Computed values

## Σ5 (740)/(810)[001] asymmetric tilt grain boundary in fcc Rh
r²SCAN results
remark: this method missed its lab check
grain boundary energy: 1.558 J/m²
excess volume per unit interface area: 0.35 Å

## Σ5 (310)[001] symmetric tilt grain boundary in bcc Mo
RPBE results
remark: the same calculation in r2SCAN missed its lab check
grain boundary energy: 1.643 J/m²